monoclinic Rb2Cu2ZrS4 (C2/m, monoclinic) | DD-r²SCANH with spin-orbit coupling | DD-r2SCANH minimum direct gap minus fundamental gap 0.00 eV
orthorhombic ScZr2N3(103) surface (Immm, orthorhombic) | r2SCAN | ΔE_ads of undissociated NH3 at the r²SCAN level -0.73 eV